Calculated properties

- cubic zinc monosulfide, Al_Zn–H_i complex, charge state 0, C_3v symmetry: PBEsol at r²SCAN's lattice bond length Al-H (at the defect, 64-site cell, one k-point) 1.663 Å